Simulation summary

We ran r2SCAN+rVV10 on Sc2SbTe(10-14) surface [R-3m] and found that its surface energy per unit area is 0.65 J/m^2.